Simulation summary

GeSi3O8 (space group C2), neutral O interstitial, 24-atom cell, from the pure elements | SevenNet-l3i5 (machine-learned potential) | defect formation energy 2.00 eV
BiSbSTe2 (space group R3m), 2D form, 2-layer slab | HSE06 hybrid DFT (remark: doubtful) | ionisation energy 6.26 eV
HfZr2N3 (space group I4/mmm), (001) face, 6.8-Å-thick slab | DFT (PBEsol) | density of states within about 0.2 eV of the Fermi energy 0.325 states/eV per atom
TaMoN2 (space group P-3m1) | DFT (PBE) | mean atomic volume 10.5 A^3/atom
Ti3PtSi4 (space group Pm), Sc dopant on a Ti site (site 3 of 3), on 1 of 12 sublattice sites | DFT (PBEsol) | substitution energy 0.00 eV
TaNbAsP (space group Imm2), (010) face, 6.8-Å-thick slab | DFT (PBE) | E_vac − EF 4.73 eV
LaNiSi (space group I41md), (110) surface, 7.3 Å film | DFT (PBEsol) | E_vac − EF 3.43 eV
In5Al2P6As (space group Imm2) | optB86b-vdW (remark: doubtful: it includes the strain energy of another functional's geometry) | formation energy -0.30 eV atom⁻¹